Calculated properties

[r2SCAN+rVV10] Ga3Br5 in #8: calculated direct band gap = 2.55 eV
[r2SCAN+rVV10] In7P5S3 in #160: incompressibility = 55 GPa